NbIO6 (P21/c) was studied in r²SCAN+rVV10, where its density equals 5.31 g/cm³, its energy above competing phases equals 36 meV/atom and its cohesive energy equals 4.55 eV/atom.
RhCuK2Cl6 (C2/m) was studied in rev-vdW-DF2, where its volume equals 24.0 Å³/atom.
PbThSe3 (Pnma) was studied in r²SCAN+rVV10, where its density equals 8.03 g/cm³, its energy above competing phases equals 53 meV/atom and its cohesive energy equals 4.95 eV/atom.
Within r²SCAN+rVV10, KGeBr3 (R3c) is found to have a volume of 33.8 Å³/atom.